{"compound": "Fe5KO8", "space_group": "P4332", "method": "r2SCAN+U", "theoretical density [g/cm3]": 4.68, "E_compound − E_competing phases [meV atom⁻¹]": 102}
{"compound": "C3Hf2Mo", "space_group": "P-3m1", "method": "r2SCAN", "theoretical density [g/cm3]": 11.60, "E_compound − E_competing phases [meV atom⁻¹]": 79, "cohesive energy [eV/atom]": 7.58, "DOS at E_F [per eV per atom]": 0.21}
{"compound": "SrCoMnN2", "space_group": "P1", "method": "r2SCAN", "theoretical density [g/cm3]": 5.49, "E_compound − E_competing phases [meV atom⁻¹]": 124, "cohesive energy [eV/atom]": 4.41, "DOS at E_F [per eV per atom]": 0.27}
{"compound": "Hf2O5Ti", "space_group": "P-1", "method": "r2SCAN+U", "theoretical density [g/cm3]": 8.23, "E_compound − E_competing phases [meV atom⁻¹]": 122}